[PBEsol on HSE06 geometries] baddeleyite (ZrO2), Mn replacing Zr, charge +2, spin 1/2, about C1 symmetry, nucleus: Zr with 7 O at 2.03 to 2.33 Å, 3.94 Å from the atom with the most spin (remark: hardly checked against measurements for such a metal; the ground state is unsure; may be spin-contaminated; the isotropic part is numerically unsure by about 3 MHz; the isotropic part lacks core polarization): ⁹¹Zr isotropic hyperfine coupling constant = -14.0 MHz
[DFT-HSE06] HfZrO4 (Pc), La on Hf's site next to W on Hf's site, polar orthorhombic phase, Hf and Zr in alternate (001) planes, charge -1, spin 1, about C1 symmetry, nucleus: Zr with 7 O at 2.03 to 2.26 Å, 3.45 Å from the atom with the most spin (remark: hardly checked against measurements for such a metal; the isotropic part is numerically unsure by about 3 MHz; the isotropic part lacks core polarization): ⁹¹Zr isotropic hyperfine coupling constant = -6.10 MHz